Calculated properties

Q: What does AM05 give for the (1 1 0) surface of InN in F-43m, #216 (slab thickness = 5.4 Å)?
A: The ionization potential is 5.1 eV.

Q: What does DFT-PBEsol give for the (11-20) surface of CoAg in P-6m2, #187 (slab thickness = 4.0 Å)?
A: The density of states within about 0.2 eV of the Fermi level is 1.006 states/eV per atom, the spin polarisation near the Fermi level is -63.87 % and the largest spin moment on one atom is 1.908 μB.